DFT results

Calculations on CuZnCoF6 (C2/c) (300 K) with r²SCAN+U yield a cubic forces at classical thermal displacements percent of harmonic of 21, a four phonon percent of heat carrying phonons scattering of 7 and a tunnelling percent of conductivity of 19.
Calculations on BaSi4O9 (P321) (300 K) with DFT (r2SCAN) yield a lattice thermal conductivity of 6.4 W/(m K), an isotopically pure lattice thermal conductivity of 6.4 W/(m K), a lattice thermal conductivity in 100 nm grains of 4.6 W/(m K), a lattice thermal diffusivity of 2.9 mm²/s, an isochoric heat capacity of 2.18 MJ/(m³ K) and a heat capacity weighted anharmonic linewidth percent of frequency of 0.80.
Calculations on VSb2Se4 (C2/m) (at 300 K) with r²SCAN+rVV10 yield a frequency below which heat is carried (50%) of 34 cm-1 and a frequency below which heat is carried (90%) of 93 cm-1.
Calculations on holes in PdGeS3 (C2/m) with r²SCAN+SOC (remark: The undoped crystal's own electrons and holes change the coefficient by 10 μV/K or more up to 10¹⁸ per cm³ at 900 K, and the second set's often at heavier doping and lower temperature too. Those values hang on the gap, and on giving electrons and holes the same relaxation time. r2SCAN usually makes a gap too narrow. HSE06 gives these bands a gap of 2.22 eV) yield a Seebeck coefficient at 600 K (doping 1e+18 per cm³) of 671 μV/K, a Seebeck coefficient at 600 K (doping 1e+19 per cm³) of 473 μV/K, a Seebeck coefficient at 600 K (doping 1e+20 per cm³) of 281 μV/K and a Seebeck coefficient at 600 K (doping 1e+21 per cm³) of 127 μV/K.